First-principles data

r2SCAN predicts that Pb2LuSbO6 in R3 has a net spin moment of 0.00 μB per atom.

r2SCAN gives RhAu2Zn2 in No. 139 an elastic shear modulus of 43 GPa and a modulus of elasticity of 118 GPa.